DFT results

Crystal; Case; Method; Remark; Result
product complex formed when Ti(CH3CH(CH3)O)4 is silylated by SiH4 in the gas phase to Ti(CH3CH(CH3)O)3(SiH3) and CH3CH(CH3)OH; calculated as a singlet; PBE0-D3(BJ)//ωB97X-D3(BJ); not checked against measurements; H(298 K) − ΣH(free reactants, 298 K) 92.5 kJ mol⁻¹
splitting of adsorbed Ta(CH3)Cl2 into adsorbed Ta(CH3)Cl and one chlorine adatom on the nitrogen-terminated (10-11) plane of epsilon-phase TaN; -; optB88-vdW//rev-vdW-DF2; the same calculation in rev-vdW-DF2 missed its lab check; activation barrier relative to the adsorbed reactant 0.22 eV
amorphous SiBCN with 8% H (modelled as Si28B24N54C8H10); reaction B-N + HBr → B-Br + H-N of one molecule with one B-N bond, at one 1.43 Å bond picked as typical, with the attacked B bonded to 2 N and 1 C, and the leaving N to 2 B and 1 Si at angles of 107° and 120° to the bond; r2SCAN on r2SCAN+rVV10 geometries; "the same calculation in r2SCAN+rVV10 missed its lab check on reaction energies; the glass is a bond-switching model; other bonds change too; this glass's gap and easiest reactions may be those of defects; the attacked bond doesn't fully break"; E(product) − E(empty glass) − E(free molecule) 1.44 eV
rocksalt-structured AlN with 25% of its cation sites taken by Be and 25% by Sn; fully relaxed, single Al24Be12Sn12N48 SQS; HSE06 on r2SCAN+rVV10 geometries; the same calculation in r2SCAN+rVV10 missed its lab check; relative energy with respect to the wurtzite phase 453.8 meV per formula unit